First-principles data

According to transition-state theory on HSE06-D3(BJ)//r2SCAN+rVV10, the reaction O-H* + Mo(NMe2)4 → O-Mo(NMe2)3* + HNMe2 (Mo(NMe2)4 = tetrakis(dimethylamido)molybdenum) at a full inhibitor layer of acetic acid (bound by AcOH + OH* → C2H3O2* + H2O; 3.4 per nm²), less one molecule per cell, on a-SiO₂ with an OH site density of 4.1 sites/nm² (1.45 nm² slab cell, gas phase at 10 Pa) (remark: not checked against measurements; from a constrained structure, not a true saddle; one patch of a glass that a learned potential made; the slab has a lower form; with estimated vibrations) has a Arrhenius activation energy of the reaction from the adsorbed state (250 °C) of 0.33 eV, a log10 of the rate constant of the reaction from the adsorbed state in s⁻¹ (250 °C) of 9.9, a log10 of the reverse rate constant in s⁻¹ (250 °C) of 5.5 and a log10 of the reaction probability per collision (250 °C) of -8.3.